Y₂RhGa₂ (space group C2/m, No. 12) was studied in r²SCAN, where its resistivity times mean free path along worst axis equals 62.0 ×10⁻¹⁶ Ω m².